Calculated properties

When anatase hafnium(IV) oxide in I41/amd is calculated with GGA-PBEsol, the lowest optical phonon at the zone centre (negative if imaginary) is 116.5 cm⁻¹ and the mean electronic relative permittivity is 4.140. As measured, HfO2 (phase not stated) has an electronic permittivity of 4 (refractive index squared). When B2NP in Amm2 is calculated with r2SCAN+D3(BJ), the longest distance from N to its first shell of neighbours is 1.588 Å. When In5NP3As in P1 (Cm order) is calculated with GGA-PBE, the volume is 24.6 Å³/atom. We ran AM05 on Li3LaPBi in P3m1 (remark: without LO-TO splitting) and found that its top optical phonon is 428 cm-1. When Ba2LaCu3O6 in P4/mmm (in the Ba2LaAg3O6 lattice) is calculated with GGA-PBE, the theoretical band gap is 0.00 eV. When ordered Si0.5Ge0.25Sn0.25 in Cm (uniaxially strained by +1% along [100]) is calculated with GGA-PBEsol, the density of states within about 0.4 eV of the Fermi level is 0.126 states/eV per atom, the energy relative to the unstrained cell is 0.583 meV/atom and the uniaxial stress, positive in tension is 0.810 GPa. When In2GaSb3 in Imm2 (in the In2AlSb3 lattice) is calculated with GGA-PBEsol, the bulk modulus is 44 GPa. When CdMnO2 in Pmmm is calculated with r²SCAN, the net moment is 0.00 μB/atom. We ran GGA-PBEsol on InGaNSb in Pm and found that its mean distance from the N site to its 4 nearest neighbours is 2.167 Å. When CuGaF4 in Cmmm (external pressure of 1 GPa) is calculated with GGA-PBE (remark: doubtful), the density of states within about 0.2 eV of the Fermi level is 0.241 states/eV per atom. We ran PET-OMat-S (machine-learned potential) on SnGeSi2O8 in P1 (biaxially strained by -3% in the (001) plane) and found that its volume is 16.4 Å³/atom. When GeSSe in P3m1 is calculated with LDA, the bulk modulus is 43 GPa.